Computed values

DFT (r2SCAN) predicts that InAl5N6 in P31m has a formation enthalpy of -1.36 eV/atom.
DFT (r2SCAN) predicts that MgZn₄Se₃Te₂ in Cm ((001) in-plane biaxial strain of +2%) has a mean atomic volume of 26.3 Å³ per atom.